Calculated properties

DFT (r2SCAN) run on CaIrGaSn (Cmc21, No. 36) finished: density of states within about 0.4 eV of the Fermi energy = 0.423 states/eV per atom
r²SCAN+SOC run on Ba2CaAu (P4mm, No. 99), Zr substitutional on Ba (Zr_Ba) (9-fold site), 1 in 16 finished: density of states within about 0.4 eV of the Fermi energy = 0.976 states/eV per atom
AM05 run on Mg2Rh6C (Fm-3m, No. 225) finished: density of states within about 0.4 eV of the Fermi energy = 0.779 states/eV per atom
DFT (PBEsol) run on CoPd2Ni (Cmmm, No. 65), Pt substitutional on Ni (Pt_Ni), 1 in 8 finished: density of states within about 0.4 eV of the Fermi energy = 1.342 states/eV per atom, spin polarization P close to the Fermi level = -65.31 %, net μ_spin per cell = 26.26 μ_B, largest atomic spin magnetic moment = 1.995 μ_B